r2SCAN + harmonic transition-state theory gives interstitial oxygen (O$_\text{i}$) diffusion in Ta$_{5}$N$_{6}$ (tantalum nitride) (P6$_{3}$/mcm) (along [001], where transport is fastest, 1 bar O$_{2}$ atmosphere, treated as an ideal dilute solution without compound formation) (remark: not checked against measurements; the real crystal is probably full of vacancies, unlike this ideal one; a lower path may have been missed) a base-10 logarithm of the permeability in atoms per meter per second at 100 °C of -18.5, a base-10 logarithm of the permeability in atoms per meter per second at 400 °C of -2.3 and a base-10 logarithm of the permeability in atoms per meter per second at 800 °C of 5.2.